First-principles data

Calculations on Te incorporated on the Cl sublattice (Te_Cl) (site 1 of 3) in orthorhombic ordered RuCl₂.₅Br₀.₅ (Amm2, No. 38) (substituted fraction x = 1/20) with rVV10 yield a density of states within about 0.4 eV of the Fermi energy of 0.726 states/eV per atom. Calculations on a substitutional Ga impurity at the Sn site (Ga<sub>Sn</sub>) (8-fold site) in Sn<sub>3</sub>Rh<sub>5</sub> (Cmmm) (substituted fraction x = 1/12) with DFT-r2SCAN yield a density of states within about 0.4 eV of the Fermi energy of 0.540 states/eV per atom.